Calculated properties

[DLPNO-CCSD(T)/CBS//B3LYP-D4 plus ωB97M-V/SMD solvation] aqueous GeH2(SiH3)-SiH3 + HF2⁻ reaction (Ge–Si cleavage, SiGe cluster model), 1 extra explicit H2O, 1 M etchant, direct path, no adduct (remark: this method missed its lab check; with so few waters the separated reactants lie too high, so the etchant seems too reactive): relative Gibbs energy of the pre-reactive complex (25 °C, separated reactants as zero) = 34.0 kJ mol⁻¹, Gibbs energy of the transition state relative to the separated reactants (Si-F forms, Ge-F forms, Ge-Si breaks and H transfer, 25 °C) = 172.3 kJ/mol, Gibbs free energy of the product complex relative to the separated reactants at 25 °C = 39.1 kJ mol⁻¹
[r2SCAN-D4/SMD//B3LYP-D4] reaction of H3PO4 with Si(OH)3–OSi(OH)3 (model compound for SiO2) that cleaves the Si–O linkage in aqueous solution, associative pathway, 6 additional explicit waters, etchant concentration 1 mol/L (remark: this method missed its lab check): relative Gibbs energy of the pre-reactive complex (25 °C, separated reactants as zero) = -9.6 kJ mol⁻¹, Gibbs energy of activation Δ‡G for TS1 measured from the isolated reactants (formation of the Si-O bond, 25 °C) = 52.9 kJ mol⁻¹, G_rel of the intermediate (adduct, 25 °C, separated reactants as reference) = 44.9 kJ mol⁻¹, Gibbs energy of the Si–O cleavage/H-transfer transition state TS2 at 25 °C relative to the reactants at infinite separation = 53.2 kJ mol⁻¹, Gibbs free energy of the product complex relative to the separated reactants at 25 °C = 6.5 kJ mol⁻¹